HSE06 on r2SCAN geometries run on N-site-doped GaN (P63mc, [O]/([O]+[N]) = 6.25%, N_O = 2.7×10²¹ cm⁻³), neutral dopants arranged periodically, fixed undoped r2SCAN cell, without spin-orbit interaction (remark: this method missed its lab check) finished: optical m* for n-type carriers = 0.559 m0, bare plasma frequency ωp = 2.60 eV
transition-state theory on rev-vdW-DF2//r2SCAN+rVV10 run on β-Si3N4(0001) with 6.0 OH and 6.0 NH per nm², reaction O-H* + Hf(MeCp)2Me2 → O-Hf(MeCp)Me2* + MeCpH (Hf(MeCp)2Me2 = dimethylbis(methylcyclopentadienyl)hafnium), 1.50 nm² cell, gas at 10 Pa (remark: this method missed its lab check on sticking probabilities; a lower path may exist; the slab has a lower form; with estimated vibrations) finished: log10 of the rate constant from the adsorbed state in s⁻¹ at 250 °C = -2.8
scalar-relativistic r2SCAN run on neutral Pt atom interacting with a neutral Pb atom in vacuum, spin-polarized (unrestricted), lowest state found finished: expectation value of S² at a separation of 1.6 Å = 0.00, expectation value of S² at a separation of 1.8 Å = 0.00, expectation value of S² at a separation of 2 Å = 0.00, expectation value of S² at a separation of 2.2 Å = 0.00
r2SCAN+rVV10 run on cell of 16 MgO formula units in the NaCl structure with 4 Be substituting for Mg, -1% biaxially strained (001) film modeled by one SQS, P1 space group, pseudocubic axes chosen so that a ≤ b (remark: not checked against measurements) finished: lattice parameter a = 4.101 angstrom, lattice parameter b = 4.109 angstrom, unit cell parameter c = 4.208 angstrom, V per formula unit = 17.71 Å3, maximum lattice angle deviation from 90° = 1.5 degrees
DFT-PBEsol run on H-terminated Si(111) (one H per surface Si atom), band of the bend of SiH bonded to three Si (mixed with the symmetric Si-C stretch of CH3 bonded to Si; 9 modes per cell) at the reacting site after the step Si-H* + SiMe3(NMe2) → Si-SiMe3* + HNMe2, A_cell = 1.2 nm² (remark: not checked against measurements; the product may have lower forms; rough, from few k-points) finished: IR intensity per cell summed over both in-plane directions = 2400 km/mol
DFT-r2SCAN run on 4H-SiC (P63mc) with B on 2.08% of the Si sites (1.0×10²¹ cm⁻³), periodic array of neutral dopants, site beside 4 C (hexagonal), at the undoped r2SCAN lattice, site symmetry 3m, no spin-orbit coupling (remark: the same calculation in HSE06 missed its lab check; another form is close in energy, and other methods may prefer it) finished: hole optical mass from rigid-band filling of the pure host to the same carrier concentration = 1.08 m0, unscreened ħω_p (undoped host, rigid bands, same hole concentration) = 1.13 eV
RPBE//r2SCAN+rVV10 run on bare Cu(111) surface, reaction MoCl5 → MoCl4* + Cl* (dissociative adsorption), lateral cell area of 0.88 nm² (remark: not checked against measurements) finished: reactant adsorption energy (negative if bound) = -0.82 eV, energy of reaction, from isolated reactants to product = -0.76 eV, best-site reaction energy, separated reactants to product (best of the sites found) = -0.84 eV
DFT-r2SCAN run on InGaZnO4 with an amorphous structure, O atom (bonded to 1 In, 1 Ga and 1 Zn; 3.01 Å from the defect) at an O vacancy holding one H (charge -1; as H on metal; the missing O was bonded to 2 In and 1 Ga; nearest metals In at 1.9 Å, In at 2.5 Å, Ga at 3.1 Å, Ga at 3.7 Å and Ga at 3.8 Å) (remark: such values missed their lab check; a learned potential made the glass; it may ionize in a larger cell; metals trap two of the electrons, and in HSE06 such forms are almost never as stable as charge +1) finished: ¹⁷O quadrupole coupling constant (C_Q) = 5.11 MHz, asymmetry ηQ of the quadrupole coupling tensor = 0.40
PBE0-D3(BJ)//ωB97X-D3(BJ) run on the gas-phase protolysis Al(N(CH3)2)3 + HI → Al(N(CH3)2)2I + HN(CH3)2 finished: enthalpy of reaction at 298 K = -75.2 kJ/mol
r2SCAN+rVV10 run on a shorted capacitor of polar (Pca21) Hf0.5Zr0.5O2 (001) between LaO-ended LaNiO3(001) electrodes, 8 cation planes thick, ordered alloy, cubic perovskite LaNiO3 strained to fit the film, abrupt single-domain model, polarization counted from cubic fluorite (remark: not checked against measurements) finished: mean cation–anion relative polar displacement along the plane normal in the bulk = 0.29 angstrom
r2SCAN + T-matrix and Boltzmann transport run on 4H-carborundum (P63mc, #186), Pb_Si center, polytype 4H, site Si_h, defect charge q = 0, defect conc. 1E20/cm3, temp. 300 K, relaxation-time approx. (remark: this method missed its lab check) finished: ν at 50% cumulative κL = 6.7 THz, phonon mean free path at 50% cumulative thermal conductivity = 77 nm
rev-vdW-DF2 run on SiH3 adsorbed on Mo(110) with a precoverage of 2.9 (CH3)3CN nm⁻², lateral cell area: 1.75 nm² (remark: an adsorbed state may be short-lived) finished: shortest Si-Mo distance (adsorbate Si, surface Mo) = 2.50 angstrom, shortest H-Mo distance (adsorbate H, surface Mo) = 1.83 angstrom, longest silicon-hydrogen bond length in the adsorbate = 1.77 angstrom
r2SCAN+rVV10 run on bare Ir(111), reaction Ru(EtCp)2 → C14H17Ru* + H* (dissociative adsorption), 1.02 nm² cell (remark: this method missed its lab check on barriers; a lower path may exist; other bonds change too) finished: activation energy from the start of the reaction path = 0.75 eV, transition-state energy relative to the separated reactants = -0.61 eV, activation energy of the reverse reaction = 0.65 eV, overall activation energy, largest rise from any state to a later one = 0.75 eV
binary-encounter-Bethe (BEB) theory on Hartree-Fock orbitals with an ωB97M-V threshold run on gaseous RuCl3(OH), name: trichloro(hydroxo)ruthenium (remark: not checked against measurements; Hartree-Fock's electronic state may differ from DFT's) finished: electron collisional ionisation rate coefficient in a Maxwellian plasma with kT_e = 2 eV = 2.3e-16 m³/s, electron collisional ionisation rate coefficient in a Maxwellian plasma with kT_e = 3 eV = 2.2e-15 m³/s, electron collisional ionisation rate coefficient in a Maxwellian plasma with kT_e = 5 eV = 1.6e-14 m³/s, electron collisional ionisation rate coefficient in a Maxwellian plasma with kT_e = 10 eV = 9.2e-14 m³/s
optB88-vdW//rev-vdW-DF2 run on the reaction Ru(acac)(CO)* → Ru(acac)* + CO* on Ru(10-11), acac: acetylacetonate (remark: the same calculation in rev-vdW-DF2 missed its lab check) finished: barrier height from the adsorbed reactant to the transition state = 0.46 eV
r2SCAN+rVV10 run on amorphous SiO2 of low density, one He atom, at one cell's lowest site, centred 3.11 Å from the nearest atom of the undisturbed glass, closest contact He to O 3.12 Å (remark: not checked against measurements; the glass is a bond-switching model) finished: dissolution energy (referenced to the free gas, negative if favorable) = -0.04 eV, ZPE correction to the solution energy = 0.01 eV
r2SCAN+rVV10//rev-vdW-DF2 run on dissociation of adsorbed CH3O into CH3* and O* on Al-terminated RuAl(100) (remark: not checked against measurements) finished: reaction energy with each species adsorbed separately = -0.54 eV
DFT-PBEsol run on Y3SnC (Pm-3m), r2SCAN structure finished: resistivity–mean free path product, constant-λ approximation = 23.1 ×10⁻¹⁶ Ω m²
optB88-vdW on rev-vdW-DF2 geometries run on bare α-Al2O3(0001), ordered monolayer of the sulfonic acid C12H26O3S (R-SO3H → RSO3* + H*, R = dodecyl, H* on a surface anion), 5.11 molecules per nm², 1 per cell (remark: this kind of calculation missed its lab check; such changes were mostly too negative) finished: surface-dipole contribution to the work function change on coating (vacuum-level step, no band bending) = -2.05 eV
r2SCAN+rVV10 run on hydroxylated (001)-oriented monoclinic HfO2 surface with 7.6 × 10¹⁴ bridging OH/cm², band of the O-H stretch of hydrogen-bonded OH bonded to two Hf (the higher in wavenumber of 2 such; one mode per cell) at the reacting site after the step O-H* + SiMe3(NMe2) → O-SiMe3* + HNMe2, A_cell = 1.1 nm² (remark: such values missed their lab check in r2SCAN+rVV10; the product may have lower forms; rough for a hydrogen-bonded group) finished: anharmonic wavenumber estimated from a Morse potential = 3086 cm^-1
rev-vdW-DF2 run on bare monoclinic WO3(001), ordered monolayer of the carboxylic acid C19H38O2 (R-COOH → RCOO* + H*, R = octadecyl, H* on a surface anion), 1.84 molecules per nm², 1 per cell (remark: this kind of calculation missed its lab check; such changes were mostly too negative; protons moved, so the layer isn't quite the equation's product) finished: surface-dipole contribution to the work function change on coating (vacuum-level step, no band bending) = -1.29 eV
r2SCAN+rVV10 run on w-AlP with a 180° domain wall on (31-40), IDB* inversion domain boundary, kinks every 3½ unit cells, wall step by motion of these kinks, biaxial strain of -3% normal to the c axis finished: mean Al bond length in the bulk-like region of a domain = 2.334 angstrom, mean Al bond length at the domain wall = 2.324 angstrom, mean bond length about Al atoms at the energy maximum along the wall-migration path = 2.321 angstrom
r2SCAN+rVV10 run on freestanding (101)-oriented rutile GeO2 (P42/mnm) film 6 cation layers thick, +2% in-plane biaxial strain, unpassivated (remark: not checked against measurements; the k-mesh can miss a band edge) finished: ionization energy averaged over both surfaces = 8.77 eV, electron affinity averaged over both surfaces = 6.08 eV, theoretical energy band gap (counting any surface states) = 2.69 eV
DFT-r2SCAN run on amorphous In-Zn-O with In:Zn = 1:1, Zn atom (neighbours O at 1.85, 1.87 and 1.97 Å; nearest metal Zn at 2.98 Å; 2.33 Å from the defect) at an O vacancy (charge +2; the missing O was bonded to 2 In and 2 Zn; nearest metals Zn at 2.3 Å, In at 2.5 Å, In at 2.7 Å, Zn at 3.1 Å and Zn at 3.2 Å) (remark: not checked against measurements; a learned potential made the glass; without the cell's charged background, about 0.2 eV higher per unit of positive charge; with the core hole its sign may differ) finished: initial-state Zn 1s core-level shift (CLS) from the mean Zn binding energy in the defect-free film = 1.09 eV, Zn 1s binding energy shift in the initial-state approximation, relative to the same atom without the defect = 1.02 eV